First-principles data

amorphous InGaZnO4, Ga atom (bonded to 4 O at 1.82 to 1.88 Å), defect-free, quenched sample 2 | HSE06 on r²SCAN geometries (remark: such values missed their lab check; a learned potential made the glass) | NQCC C_Q for Ga-71: 16.8 MHz